InBiS (space group C2/m), free-standing 2D crystal, 1L / rVV10 / EA: 3.9 eV